{"compound": "(3-2-12)-oriented NbTi6N7 surface", "space_group": "R-3, rhombohedral", "method": "DFT (r2SCAN)", "surface energy σ [J m⁻²]": 1.45}